MgPt4PdSb (space group P4/mmm) | r2SCAN meta-GGA | density of states within about 0.2 eV of the Fermi level 0.350 states/eV per atom
Fe4Co3Ni (space group Pmmm) | EAM (force field) (remark: without LO-TO splitting) | highest zone-center phonon frequency 318 cm⁻¹
rhombohedral TlRbSn2O3 (space group R-3m), lattice parameters set to CsRbSn2O3 values | DFT (PBEsol) | median energy of the optical transitions 3.477 eV
tetragonal TaRhCo2 (space group P4/mmm) | DFT (PBEsol) | bulk modulus 279 GPa
Ca2Cd3Cu2 (space group C2/m), -0.8% biaxial strain in the (001) plane | r2SCAN meta-GGA | volume 21.6 Å³ per atom
Ru2Ir9Co (space group P4/mmm), -1.2% biaxial strain in the (001) plane | DFT (PBEsol) | volume 13.5 Å³ per atom
cubic NaPbHfNbO6 (space group F-43m) | r2SCAN meta-GGA | density 7.526 g/cm³ | mean distance to the nearest neighbour 2.164 Å | lattice constant a 8.080 Å | mean distance from the Pb site to its 12 nearest neighbours 2.857 Å
rhombohedral InScZnO4 (space group R3m), (0001) biaxial strain, ε = -2% | r2SCAN meta-GGA | mean electron effective mass 0.29 electron masses
tetragonal NbCo4Mo5 (space group P4/mmm) | PET-OMat-S (machine-learned potential) (remark: doubtful: it relaxed to a cell whose proportions differ from the given one's by over 8%) | lowest optical phonon at the zone centre (negative if imaginary) 59.50 cm⁻¹
tetragonal Zr5Au3 (space group P4/mmm) | MS1 | density of states within about 0.2 eV of the Fermi level 0.692 states/eV per atom
tetragonal holmium polonide (HoPo) (space group I4/mmm), (001) in-plane biaxial strain of +3%, no out-of-plane cell relaxation | MS-PBEl | density of states within about 0.4 eV of the Fermi level 1.034 states/eV per atom | largest spin moment on one atom 3.346 μB
In2AlGaTe4 (space group Cm) | DFT (PBEsol) | volume 29.2 Å³ per atom
Sc2Si4O11 (space group P-1), at 6 GPa | DFT-LDA (remark: doubtful: it relaxed to a cell whose proportions differ from the given one's by over 8%) | volume 11.6 Å³ per atom
AsPTe3 (space group C2/m) | r2SCAN+D4+SOC (remark: doubtful: the gap is so narrow that the bands may be crossed or inverted) | theoretical smallest direct gap 0.238 eV
monoclinic PbCd2ZnSe4 (space group Pm) | SevenNet-l3i5 (machine-learned potential) | lowest optical phonon at the zone centre (negative if imaginary) 20.85 cm⁻¹
orthorhombic Al4B3P7 (space group Imm2) | DFT (PBEsol) | hole mass (harmonic mean over directions) 0.316 m_e | shear modulus (Hill average) 69.01 GPa | Young's modulus (Hill average) 171.2 GPa | Poisson's ratio (Hill average) 0.241 | Vickers hardness (empirical estimate) 10.42 GPa
trigonal HfZrSbAs (space group P3m1) | DFT (PBEsol) | volume 21.4 Å³ per atom
triclinic Pb4H6Cl10Si4 (space group P-1), -1.2% uniaxial deformation along [100] | DFT-LDA | theoretical smallest direct gap 2.399 eV
orthorhombic Mg2LaRh (space group Cmcm) | PBEsol+DMFT | largest lasting moment of a d shell in the paramagnet 0.059 μB | largest instantaneous moment of a d shell 1.041 μB | mass enhancement of the quasiparticles 1.026
tetragonal Sn2CrTe2F2 (space group P-4m2), (001) biaxial strain, ε = +3% | DFT (PBEsol) (remark: not the ground state) | density of states within about 0.4 eV of the Fermi level 0.582 states/eV per atom | largest spin moment on one atom 3.380 μB | energy relative to the unstrained cell 6.936 meV/atom | mean in-plane stress, positive in tension 1.456 GPa
tetragonal WCu8 (space group I4/mmm), lattice parameters set to WNi8 values | DFT (PBEsol) | bulk modulus 281 GPa
trigonal Ir3Si2 (space group P-3m1), (0001) biaxial strain, ε = +2% | DFT (PBEsol) | density of states within about 0.2 eV of the Fermi level 0.204 states/eV per atom | energy relative to the unstrained cell 12.48 meV/atom | mean in-plane stress, positive in tension 7.283 GPa
tetragonal NS2 (space group P4_2nm) | MACE-MPA-0+D3(BJ) (machine-learned potential) | volume 19.7 Å³ per atom
Ti3Pt2NiSi3 (space group P3m1) | PET-OMat-S (machine-learned potential) | shear modulus (Hill average) 75.20 GPa | Young's modulus (Hill average) 194.9 GPa | elastic constant C11 262.0 GPa | elastic constant C12 109.7 GPa | elastic constant C13 101.0 GPa | elastic constant C33 283.1 GPa
Fe5NiSi2 (space group P-4m2) | DFT (PBEsol) | formation energy -0.39 eV per atom
monoclinic MgK2SiTeSe3 (space group Cm), lattice parameters set to MgTl2SiTeSe3 values | HSE06 hybrid DFT | onset of strong absorption (10 per μm) 3.962 eV | reflectance at 589 nm 17.83 % | refractive index at 589 nm 2.462 | extinction coefficient at 589 nm 0.000 | refractive index at 193 nm 2.404 | extinction coefficient at 193 nm 1.869
tetragonal Sc3Au2Zn (space group P4/mmm) | DFT (PBEsol) (remark: without LO-TO splitting) | highest zone-center phonon frequency 235 cm⁻¹
trigonal MnN2O2 (space group P-3m1) | TASK (remark: doubtful) | mean electron effective mass 1.59 electron masses
Ba3Cu6SiGe2 (space group C2/c) | r2SCAN meta-GGA | density 6.142 g/cm³ | mean distance to the nearest neighbour 2.619 Å | lattice constant a 11.54 Å | lattice constant b 12.72 Å | lattice constant c 7.284 Å | β of the conventional cell 102.2 °
trigonal Ti5Ir7 (space group P-3m1) | SevenNet-l3i5 (machine-learned potential) (remark: without LO-TO splitting) | highest zone-center phonon frequency 355 cm⁻¹
tetragonal MnCoAl (space group I4mm) | PET-OMat-S (machine-learned potential) (remark: doubtful: it relaxed to a cell whose proportions differ from the given one's by over 8%; without LO-TO splitting) | highest zone-center phonon frequency 342 cm⁻¹
Au2CuSn4 (space group C2/m), at 0.5 GPa | DFT (PBEsol) | density of states within about 0.2 eV of the Fermi level 0.329 states/eV per atom